Computed values

We ran transition-state theory on rev-vdW-DF2//r²SCAN+rVV10 (no better than guessing on published processes) on the initial uptake of tetrakis(dimethylamido)molybdenum with no inhibitor on bare W(110) versus amorphous Si3N4 with 4.3 NH2 and 4.3 NH per nm² (precursor at 10 Pa) (remark: this method missed its lab check on sticking probabilities; first steps on ideal surfaces, not a film's selectivity; one patch of a glass that a learned potential made; the reference surface relaxed to a lower form; the slab has a lower form; this approach missed its lab check on selectivity; uptake on W(110) may be too high) and found that its orders of magnitude by which uptake on W(110) is faster than on Si3N4 at 150 °C is 7.3, its orders of magnitude by which uptake on W(110) is faster than on Si3N4 at 250 °C is 7.2 and its orders of magnitude by which uptake on W(110) is faster than on Si3N4 at 350 °C is 7.1.